Simulation summary

Fm3̄m KI(100) on a P6₃mc CdS(112̄0) substrate; r2SCAN+rVV10; work of separation: 0.451 J/m²; shortest distance across: 3.01 Å; interface dipole: -1.69 eV
P6̄m2 WN(0001) on a Pm3̄n Nb₃Au(111) substrate; r2SCAN+rVV10; work of separation: 5.74 J/m²; shortest distance across: 2.64 Å; contact potential: 1.41 eV
Im3̄m Cs(111) on a P6₃/mmc Co(0001) substrate; r2SCAN+rVV10; work of separation: 1.18 J/m²; shortest distance across: 3.24 Å; contact potential: -3.05 eV
P4̄m2 AlGaAs₂(100) [zincblende (110)] on a P2₁/c Ba₃As₁₄(010) substrate; r2SCAN+rVV10; work of separation: 0.545 J/m²; shortest distance across: 2.42 Å; interface dipole: -0.108 eV
R3̄ ZnPtF₆(112̄0) on a P4₂/mnm TiO₂(100) substrate; r2SCAN+rVV10; work of separation: 0.912 J/m²; shortest distance across: 1.89 Å; interface dipole: 0.589 eV
Fm3̄m CaF₂(111) on a P4/nmm LaCuOS(001) substrate; r2SCAN+rVV10; work of separation: 0.470 J/m²; shortest distance across: 2.14 Å; interface dipole: -0.581 eV
Fm-3m CaS(100) on Pnma YCuS2(100); r2SCAN+rVV10; work of separation: 0.616 J/m²; shortest distance across: 2.65 Å; interface dipole: -1.49 eV
Fm3̄m Li₂S(111) on a P6₃mc CdS(101̄0) substrate; r2SCAN+rVV10; work of separation: 0.658 J/m²; shortest distance across: 2.32 Å; interface dipole: -1.96 eV
P4₁32 Ta₃Al₂C(100) on a P4₂/mnm SnO₂(100) substrate, coincidence cell 2; r2SCAN+rVV10 (remark: this method failed a lab check: work of separation); work of separation: 3.31 J/m²
Pm-3m TiTc(100) on Fm-3m CaTe(100); r2SCAN+rVV10 (remark: this method failed a lab check: work of separation); work of separation: 1.97 J/m²
Fm-3m CaF2(110) on R-3c TeO3(01-12), fit 3; r2SCAN+rVV10; work of separation: 0.400 J/m²; shortest distance across: 2.35 Å; interface dipole: -0.910 eV
Im-3m Cs(100) on Pm-3m RbCaF3(100); r2SCAN+rVV10 (remark: this method failed a lab check: work of separation); work of separation: 0.270 J/m²
I4/mcm Ta₂Si(101) on a Fm3̄m CaO(100) substrate; r2SCAN+rVV10 (remark: this method failed a lab check: work of separation); work of separation: 1.16 J/m²
Pm3̄m RuAl(111) on a Pmn2₁ Cu₂HgSiS₄(010) substrate; r2SCAN+rVV10 (remark: this method failed a lab check: work of separation); work of separation: 2.23 J/m²
R3̄m LaSb₅O₁₂(101̄4) on a Fd3̄m Gd₂Ti₂O₇(110) substrate; r2SCAN+rVV10; work of separation: 1.20 J/m²; shortest distance across: 1.89 Å; interface dipole: 0.227 eV
P6₃mc CdS(101̄0) on an I4/mmm Ba₂HfS₄(001) substrate, coincidence cell 2; r2SCAN+rVV10; work of separation: 0.533 J/m²; shortest distance across: 2.53 Å; interface dipole: 1.21 eV